Task: estimate the DFT-PBEsol result for Mg_Au in InAuRa₂O₄ (space group P4/mmm, #123) (on 1 of 4 sublattice sites) (remark: doubtful: the moment doesn't fit the electron count, so bands are partly filled on this k-mesh).
Answer: total magnetic moment per cell 0.856 Bohr magnetons and largest local spin magnetic moment μ_spin 0.044 Bohr magnetons

Q: What does DFT-PBEsol give for the Rb₂GeClBr₃ (100) surface (space group Immm, #71) (t_film = 5.2 Å)?
A: The calculated lowest direct band-gap energy E_dir is 1.992 eV.

Q: What does DFT-PBEsol give for V_Ag× in a sheet of RuAg₂Br₆ (supercell size: 36 atoms)?
A: The thickness between the outermost atoms is 2.883 Å, the average nearest-neighbor outward relaxation at the defect site is 0.021 Å and the largest displacement of a host atom is 0.058 Å.

Q: What does optB86b-vdW give for Al substituting for Ge (5-fold site) in LaNiGe3 (space group I4mm) (1 in 15)?
A: The N(E) within ~0.4 eV of EF is 0.312 states/eV per atom.

Q: What does BEEF-vdW give for V_Ta× (next to 4 Ru and 10 Ta) in RuTa₂ (space group Cmcm, #63) (supercell size: 36 atoms)?
A: The N(E) within ~0.4 eV of EF is 0.799 states/eV per atom.

Task: estimate the DFT (r2SCAN) result for a neutral Co-on-Nb antisite (next to 12 Co and 4 Nb) in TaNb3Co8 (space group P3m1) (36-atom cell, from the pure elements).
Answer: defect formation enthalpy ΔHf 0.19 eV

Task: estimate the BEEF-vdW result for a neutral Mo interstitial in Mo2SnSe6 (space group Cm) (27-atom cell) (remark: doubtful: the average over energy may be far from the value at the Fermi level itself, and can even change the other way).
Answer: N(E) within ~0.4 eV of EF 0.226 states/eV per atom

Task: estimate the MS-PBEl result for monoclinic Sr₂SiO₄.
Answer: calculated max. energy gap near EF 5.287 eV and calculated energy gap between occupied and unoccupied states 5.287 eV

Task: estimate the r2SCAN+rVV10 result for the NiPt₃Co₂ (0001) surface (space group P3̄m1, #164) (t_film = 6.4 Å) (remark: doubtful).
Answer: N(E) within ~0.2 eV of EF 0.869 states/eV per atom and spin polarization ratio near the Fermi energy -66.73 %

Task: estimate the hybrid DFT (HSE06) result for the Zr₂N₂O (101) surface (space group I4/mmm, #139) (t_film = 11.3 Å).
Answer: calculated lowest direct band-gap energy E_dir 3.481 eV

Q: What does vdW-DF-cx give for CoCuAl (space group P21/m)?
A: The N(E) within ~0.2 eV of EF is 0.857 states/eV per atom, the spin polarization ratio near the Fermi energy is -58.00 % and the largest local spin magnetic moment μ_spin is 1.352 Bohr magnetons.

Q: What does hybrid DFT (HSE06) give for S_Se (next to 2 Cd and 2 Zn) in ZnHg₂Cd₂Se₅ (space group I4̄m2, #119) (10% S doping)?
A: The lattice parameter a is 4.261 Å, the cell length c is 30.37 Å, the mean dopant-site bond length (CN = 4) is 2.488 Å and the atomic volume change ΔΩ/Ω0 is -1.366 %.

Q: What does rVV10 give for Bi_Si in InSiTe₃ (space group P3̄1m, #162) (on 1 of 6 sublattice sites)?
A: The calculated energy gap between occupied and unoccupied states is 0.000 eV.

Q: What does DFT-PBEsol give for the Ni₂La₂AsP (112̄0) surface (space group P6̄m2, #187) (t_film = 8.1 Å)?
A: The calculated VBM–CBM gap is 0.00 eV.

Task: estimate the DFT (r2SCAN) result for the TiTa₄C₅ (010) surface (space group Immm, #71) (t_film = 6.6 Å).
Answer: average nearest-neighbor distance 2.153 Å, film thickness measured between the outermost atomic centers 4.613 Å and shortest interatomic distance d_min 2.071 Å

Q: What does DFT-PBEsol give for Nb_Sn in SnCdCu₂Se₃Te (space group P1, #1) (on 1 of 5 sublattice sites) (remark: doubtful)?
A: The total magnetic moment per cell is 0.500 Bohr magnetons and the largest local spin magnetic moment μ_spin is 0.305 Bohr magnetons.